{"compound": "ScAlO3", "space_group": "R32", "system": "Pb substituting for Al, 1 in 8", "method": "PBEsol", "substitutional energy [eV]": 6.5}
{"compound": "PdMg3", "space_group": "Pm-3m, cubic", "system": "(111) facet, 7.2 Å film", "method": "PBEsol", "surface energy σ [J/m2]": 0.9}
{"compound": "TiGeSi", "space_group": "Fdd2", "system": "(010) surface, 10.8 Å film", "method": "PBEsol", "WF [eV]": 4.0}
{"compound": "InBiPCl", "space_group": "R3m", "system": "sheet, 2 layers", "method": "SevenNet-l3i5+D3(BJ) (machine-learned potential)", "cleaving energy [J/m2]": 0.6}